{"formula": "orthorhombic Ge3Si5", "sg": "Amm2, no. 38", "case": "+1% equibiaxial strain in (100)", "xc": "Tersoff (force field)", "volume [Å³ per atom]": 21.3}
{"formula": "β-tridymite SiO2", "sg": "P63/mmc", "case": "-1% uniaxial strain along [1-100]", "xc": "PBEsol", "lattice constant a [Å]": 5.221, "lattice constant c [Å]": 8.592, "density [g/cm³]": 1.953, "mean distance to the nearest neighbour [Å]": 1.606, "shortest distance from Si to its first shell of neighbours [Å]": 1.604, "longest distance from Si to its first shell of neighbours [Å]": 1.608, "observed": "unstrained SiO2 (high tridymite, P63/mmc): a = 5.03, c = 8.22 Å (above 200 C), density = 2.2 g/cm³ (high-temperature form)"}
{"formula": "orthorhombic CsGaOSe", "sg": "Pmm2, no. 25", "xc": "PBEsol", "volume [Å³ per atom]": 24.8}
{"formula": "tetragonal NaAuRe2O8", "sg": "I-4, no. 82", "xc": "r2SCAN", "volume [Å³ per atom]": 13.9}